Simulation summary

rev-vdW-DF2//r2SCAN+rVV10 run on amorphous HfO2 with 6.7 OH/nm², reaction O-H* + Hf(NMe2)4 → O-Hf(NMe2)3* + HNMe2 (Hf(NMe2)4 = tetrakis(dimethylamido)hafnium) at a full inhibitor layer of pyrrole (bound by pyrrole + OH* → C4H4N* + H2O; 3.3 per nm²), 1.19 nm² cell (remark: not checked against measurements; an unconfirmed saddle; one patch of a glass that a learned potential made) finished: E_TS relative to the separated reactants = 0.13 eV, ΔE‡ (from the adsorbed state) = 0.97 eV, shift of the transition-state energy by the inhibitor, inhibited less uninhibited surface, each at its best site = 1.80 eV